Calculations on Ba2SnTiO6 [Fm-3m] (under biaxial strain of +2% in the (001) plane) with GGA-PBE (remark: without LO-TO splitting) yield a highest phonon wavenumber at q = 0 (without LO–TO splitting) of 694 cm-1.

With GGA-PBE, we obtain for SrCa2F6 [I4/mmm] a minimum optical phonon frequency ω_min at the Γ point (imaginary modes negative) of 93.88 cm-1, an average ε∞ of 2.253, a zero-frequency electronic refractive index (directional average) of 1.501 and an extraordinary minus ordinary refractive index of 0.002.

With revTPSS, we obtain for InAlO3 [Pm-3m] a computed Eg of 0.00 eV.

Calculations on an atomically thin sheet of SnMgO2 (+1% in-plane biaxial strain) with GGA-PBEsol (remark: doubtful) yield a hole effective mass (harmonic mean over directions) of 1.654 m0.